trigonal CaScAu2Ga2 (space group P-3m1) | DFT-r2SCAN | per-atom electron population of the occupied Ga(4p) states 2.8 | occupied Ga 4p band center relative to the Fermi level -2.59 eV
monoclinic CuNiZrTe3 (space group C2/m) | DFT-r2SCAN | avg. Bader vol. (Cu) 15.2 Å3 | avg. Bader vol. (Ni) 14.6 Å3 | avg. Bader vol. (Zr) 15.0 Å3 | avg. Bader vol. (Te) 34.7 Å3
orthorhombic LaYPdCu (space group Amm2) | DFT-r2SCAN | NN Pd–Cu separation 2.79 angstrom | NN Y–Pd separation 2.96 angstrom | NN La–Cu separation 3.01 angstrom
Rb2NaZnCl5 (space group Cmc21) | DFT-HSE06 | calculated energy band gap 4.71 eV
trigonal RbPbIrBr6 (space group P-31c), iridium-193 Mössbauer spectra | r2SCAN+rVV10 | Ir isomer shift relative to Ir metal -2.02 mm/s
monoclinic Fr3LiIrO4 (space group C2/c) | DFT-r2SCAN | per-atom electron population of the occupied Ir(5d) states 6.7 | centroid of the occupied Ir 5d PDOS (E_VBM = 0) -3.61 eV | per-atom electron population of the occupied O(2p) states 5.1 | centroid of the occupied O 2p PDOS (E_VBM = 0) -2.85 eV
monoclinic Li4FePo3O12 (space group P2) | DFT-r2SCAN | energy offset ΔE to the next same-spin valence band 0.00 eV
Sr2Mg12Sn7 (space group P-3) | DFT-r2SCAN | DOS at E_F 0.12 per eV per atom
trigonal SrScAu2Ga2 (space group P-3m1) | DFT-r2SCAN | ω_p 4.12 eV | root-mean-square Fermi velocity 5.72 ×10⁵ m/s | ρλ 18.5 ×10⁻¹⁶ Ω m² | ω_p,min 2.80 eV | largest principal value of ω_p 4.64 eV | ρλ along the most favorable axis 15.8 ×10⁻¹⁶ Ω m²
Ti2NbZn2 (space group P-1) | DFT-r2SCAN | R at λ = 450 nm 55 % | R at λ = 550 nm 56 % | R at λ = 633 nm 56 % | R at λ = 650 nm 56 %
monoclinic Na5SnAs3 (space group P2_1/c) | DFT-r2SCAN | hole effective mass along b 0.39 m₀ | hole effective mass at 13° from the normal to the bc plane 1.9 m₀ | hole mass 13° off the c-axis 3.6 m₀
Cu3Pd3Se8 (space group R-3m) | DFT-r2SCAN | NN Cu–Se separation 2.38 angstrom | NN Pd–Se separation 2.52 angstrom